Calculated properties

## surface reaction CH3OH(ads) → CH2OH(ads) + H(ads) on Ru(0001) precovered with 1.9 ethylcyclopentadienyl groups per nm², periodic surface cell of 1.59 square nanometres
harmonic transition-state theory on rev-vdW-DF2 results
remark: this method missed its lab check on clean surfaces' barriers; any barrier to entering the layer is left out
log10 of the reactive sticking probability at 300 °C, assuming no blocking by the layer: -4.7

## the reaction MoH2Cp2* → MoH2(cyclo[CCHCHCHCH])(Cp)* + H* on Mo(110) precovered with 1.1 (Cp) per nm², 1.75 nm² cell
harmonic transition-state theory on RPBE//rev-vdW-DF2 results
remark: may be too fast, as any rise to the separated fragments isn't counted
log10 of the reactive sticking probability at 300 °C, assuming no blocking by the layer: 0.0

## the reaction Rh(CH2CHCH2)3* → Rh(CH2CHCH2)2(CH2CHCH)* + H* on Rh(111) precovered with 3.2 CH2CHCH2 per nm², 1.57 nm² cell
harmonic transition-state theory on RPBE//rev-vdW-DF2 results
remark: may be too fast, as any rise to the separated fragments isn't counted
log10 of the reactive sticking probability at 300 °C, assuming no blocking by the layer: -31.7

## reaction HCl* → Cl* + H* on Al-terminated θ-CuAl2(001) precovered with 9.6 Cl per nm², periodic surface cell of 1.46 square nanometres
harmonic transition-state theory on RPBE//rev-vdW-DF2 results
remark: the layer has a lower arrangement that the search missed; the surface itself rearranges; may include a further rebuilding of the surface; any barrier to entering the layer is left out
log10 of the reactive sticking probability at 300 °C, assuming no blocking by the layer: -10.7